Simulation summary

Ti3Sn (space group Pm-3m), +1.12% shear strain between [110] and [001]; DFT (PBEsol) (remark: doubtful); average Fermi velocity 1.913 10⁵ m/s